Within PBEsol ΔSCF on r2SCAN geometries, substitutional silicon on the gallium site complexed with a gallium vacancy defect in monoclinic Ga<sub>2</sub>O<sub>3</sub> (charge -2, on the Ga site with 4 O at 1.84 to 1.87 Å, atom: O with 1 Si at 1.75 Å and 2 Ga at 1.95 Å, 1.7 Å from the defect) (remark: such values missed their lab check) is found to have a ΔE<sub>B</sub>(O 1s) relative to the same site in the perfect lattice of -0.84 eV and an O 1s core-level binding energy shift relative to the average over O sites in the perfect crystal of -1.06 eV.

The reaction [C2H3O2]* + MoCp2H2 → H* + [C2H3O2]MoH(C5H5)2* (MoCp2H2 = bis(cyclopentadienyl)dihydridomolybdenum) at a full inhibitor layer of acetic acid (bound by AcOH → C2H3O2* + ½ H2; 7.4 per nm²), less one molecule per cell, on clean W(110) surface (1.48 nm² cell) was studied in r2SCAN+rVV10 (remark: not checked against measurements; from a constrained structure, not a true saddle), where its apparent barrier (transition state vs. separated reactants) equals 7.48 eV and its activation energy E<sub>a</sub> referenced to the adsorbed state equals 7.92 eV.

gaseous PtO2 (name: platinum dioxide) was studied in ωB97M-V//ωB97X-D3(BJ), where its O 2p contribution to the orbital occupied by the extra electron at the optimized anion geometry equals 59 %, its Pt 5d contribution to the orbital occupied by the extra electron at the optimized anion geometry equals 40 % and its rms radius of the anion orbital holding the extra electron after geometry relaxation equals 1.5 Å.

A C atom (in C5H5Ru; bonded to H, 2 C and Ru; one of 5 alike) of the adsorbed product of the step RuCp2 → Ru(C5H5)* + C5H5* on 0.25 ML O(fcc)/Ir(111)-(2×2) (coverage 0.98 per nm²) was studied in r2SCAN ΔSCF on r2SCAN+rVV10 geometries (remark: not checked against measurements; the product may have lower forms), where its work-function-corrected C 1s BE shift (adsorbate-free surface Φ added) relative to C bonded to H, 2 C and Ru in gas-phase Ru(C5H5)2 equals 0.03 eV, its initial-state part of the C 1s shift (relative to C bonded to H, 2 C and Ru in gaseous RuCp2, after adding the adsorbate-free surface's work function) equals 2.22 eV and its final-state (screening) part of the C 1s shift (relative to C bonded to H, 2 C and Ru in gaseous RuCp2, after adding the adsorbate-free surface's work function) equals -2.19 eV.

The reaction Mg* + 2 F* + 2 Hhfac(g) → Mg vacancy + Mg(hfac)2(g) + 2 HF(g) at a top Mg atom (originally bonded to 5 F) on (110) MgF<sub>2</sub> (1.58 nm² cell) was studied in rev-vdW-DF2//r2SCAN+rVV10 (remark: r2SCAN+rVV10 missed its lab check on which materials etch), where its overall ΔE per removed atom equals 3.79 eV.

F<sub>2</sub> on fluorinated monoclinic HfO<sub>2</sub>(-111) with 18.3 F/nm² (coverage 0.76 per nm², intact) was studied in HSE06-D3//r2SCAN+rVV10 (remark: not checked against measurements; the surface is metastable, as it has a lower form; at best metastable, as a reacted form is lower in r2SCAN+rVV10), where its binding energy to the surface (negative if bound) equals -0.09 eV.

Within rev-vdW-DF2//r2SCAN+rVV10, MoOCl4 adsorbed on a full inhibitor layer of aniline (bound by aniline + OH* → C6H6N* + H2O; 4.5 per nm²) on non-crystalline Al<sub>2</sub>O<sub>3</sub> with 7.2 surface OH groups per square nanometer (1.11 nm² cell) (remark: not checked against measurements; one patch of a glass that a learned potential made; the adsorbed precursor is ionized, so this holds only at about one per cell; the slab has a lower form) is found to have an energy change on adsorption of the intact molecule (negative if bound) of -0.67 eV.

Within transition-state theory with Eckart tunneling on ωB97M-V//ωB97X-D3(BJ), the gas-phase proton-transfer reaction MoO<sub>2</sub>Br<sub>2</sub> + N<sub>2</sub>H<sub>4</sub> → MoO<sub>2</sub>(NH<sub>2</sub>NH)Br + HBr (remark: this method missed its lab check on rates) is found to have a log10 of the ratio of reaction rate to collision rate at 100 °C in the high-pressure limit of -7.0, a log10 of the ratio of reaction rate to collision rate at 200 °C in the high-pressure limit of -6.8, a log10 of the ratio of reaction rate to collision rate at 300 °C in the high-pressure limit of -6.7 and a log10 of the ratio of reaction rate to collision rate at 400 °C in the high-pressure limit of -6.6.